Calculated properties

We ran DFT-r2SCAN on orthorhombic Al2Se3 (aluminum selenide) (space group No. 33) and found that its orientationally averaged effective hole mass (harmonic average) is 0.399 m0.
We ran CHGNet 0.3.0 (machine-learned potential) on Sr2HfFeO6 (space group Fm-3m) and found that its average volume per atom is 13 Å^3/atom.
When orthorhombic CoCr3 (space group No. 63) is calculated with DFT-PBEsol (remark: doubtful), the crystal density is 8.046 g/cm^3, the average nearest-neighbor distance is 2.419 Å, the a is 5.590 Å, the cell parameter along the b axis is 7.975 Å, the lattice constant c is 3.980 Å and the mean distance d_avg of the 14 nearest atoms from the Co site is 2.593 Å.
We ran HISS+SOC on tetragonal Bi2O2Se (bismuth oxyselenide) (space group No. 139) (+2.25% shear strain between [001] and [100]) and found that its theoretical energy band gap is 1.2 eV.